At the DFT (r2SCAN) level, the Ca<sub>2</sub>MoO<sub>5</sub>(010) surface [C2, No. 5] (remark: may be polar) shows a surface energy γ of 0.81 J/m^2. At the G0W0 with spin-orbit coupling level, SrIn2P2 [P63/mmc] shows a computed band-gap energy of 1.12 eV. According to DFT (r2SCAN), LiGe [P4/mmm, No. 123] has a lowest zone-centre optical mode frequency of 240 1/cm and a maximum phonon frequency ω<sub>max</sub> at the Gamma point (no NAC) of 357 1/cm. According to DFT (r2SCAN), beta-LiRhO<sub>2</sub> has an atomic volume of 9.5 Å3/atom. At the Eliashberg theory (on r²SCAN's linear response, with PBEsol's spin-orbit correction) level, CaHg2 [P6/mmm] (spin-orbit: if heavy) shows an intrinsic coherence length ξ<sub>0</sub> (r²SCAN, SOC-corrected where applicable) of 2297 nm and a r2SCAN λ⟨ω²⟩ with spin-orbit correction where applied of 39 meV². According to DFT (r2SCAN), Ca<sub>4</sub>GaSn<sub>3</sub> [Pmm2, No. 25] has an atomic volume of 29.4 Å3/atom. According to a learned potential, on a structure that the potential relaxed and DFT didn't, MoZn<sub>2</sub> [I4/mmm, No. 139] has a MLIP-relaxed volume (no DFT relaxation) of 14.57 Å3/atom, a formation energy from a machine-learning potential on its own relaxed structure without DFT relaxation of 0.090 eV atom⁻¹ and a ΔE<sub>MLIP</sub> vs. competing phases (MLIP-relaxed, not DFT-relaxed) of 142 meV/atom. At the DFT (r2SCAN) level, the (110) surface of Cu6Be6Zn [I4/mmm] shows a surface energy γ of 1.85 J/m^2. According to r²SCAN+rVV10, Sr<sub>15</sub>LaBi<sub>12</sub>Br<sub>4</sub> [Im-3m, No. 229] has a polarization contrast in reflectance at 555 nm of 0 points. According to HSE06+D3, TiZnCu2Te4 [I-42m] has a computed min. direct gap of 1.34 eV, a bandgap calculated with spin–orbit coupling (SOC) of 0.98 eV, a ρ of 5.91 g/cm3 and a decomposition energy (negative if stable) of 190 meV/atom. According to DFT (r2SCAN), Mo<sub>3</sub>FeNi<sub>2</sub>N [Fd-3m, No. 227] has a magnetic moment of 0.65 Bohr magnetons per atom. According to DFT (r2SCAN), the SrCaTi<sub>2</sub>Pd<sub>4</sub>Sb<sub>4</sub>(103) surface [I-4, No. 82] has a surface energy γ of 1.01 J/m^2. According to r²SCAN+U, the (10-10) surface of WO3 [P63] (remark: may be polar) has a surface energy γ of 1.88 J/m^2. At the hybrid DFT (HSE06) level, TlCrSnS<sub>4</sub> [Pm, No. 6] shows a computed min. direct gap of 2.07 eV. According to Meep, on r²SCAN+rVV10, In4Sb3P [Pmm2] has a wire-grid PER at 193 nm of 10.8 dB and a WGP transmittance at 193 nm of 28 %. According to DFT (r2SCAN), TiNbB<sub>4</sub> [P6/mmm, No. 191] (spin-orbit: if heavy) has an Allen-Dynes logarithmic average frequency ω<sub>ln</sub> (r2SCAN, any SOC correction included) of 43.7 meV and a r2SCAN λ⟨ω²⟩ with spin-orbit correction where applied of 958 meV².